DFT results

Within PBE+D3(BJ), hexagonal MoSeTe [P6_3mc, no. 186] is found to have a bulk modulus B of 54 GPa.

monoclinic rhodium silicide(010) surface [P2_1/c, no. 14] (film 9.2 angstroms in thickness) was studied in PBEsol (remark: doubtful: it includes the strain energy of another functional's geometry), where its surface energy σ equals 2.1 J m⁻².

Within PBE+D3(BJ), a nanosheet of tetragonal Ge2CO2 [I-4m2, no. 119] (5L) is found to have an ionization potential of 7.5 eV.

Within PBEsol, a (110) film of Ta (about 14 Å thick, with W for the outermost Ta) is found to have an electronic density of states near the Fermi level (within about 0.2 eV) of 1.149 states/eV per atom.

InGaAl4N6 [Cm] was studied in r2SCAN, where its VRH shear modulus G equals 109.5 GPa, its modulus of elasticity (Hill average) equals 276.4 GPa, its mixing energy relative to GaAl2N3 and InAl2N3 in the Cmc21 structure equals 13.18 meV per atom, its Voigt-Reuss-Hill Poisson ratio ν_VRH equals 0.263, its estimated Vickers hardness (empirical correlation) equals 16.53 GPa and its isotropic aggregate V_P equals 8.604 km s⁻¹.

Neutral In on the P site (InP) (site 2 of 2) in trigonal In3P2As [P3m1, no. 156] (24-atom simulation cell, with respect to the elemental phases) was studied in PET-OMat-S (machine-learned potential), where its E_form equals 2.1 eV.

A (001) film of CaMoO4 (about 8 Å thick, with Se for the outermost O) was studied in PBEsol, where its calculated minimum direct energy gap equals 0.970 eV.

Within r2SCAN, trigonal In3NP2(11-20) surface [P3m1, no. 156] (film 5.9 angstroms in thickness) is found to have an ionization potential of 5.2 eV.